Calculated properties

At the DFT-PBE level, CdZnGa4O8 (C2/m) (+0.5% biaxial strain in the (001) plane) shows a theoretical energy gap of 0.73 eV.
At the DFT (r2SCAN) level, Ir2W3Ti3 (Pmm2) (+2.4% isotropic strain within the (001) plane) shows a mean atomic volume of 16.0 A^3/atom.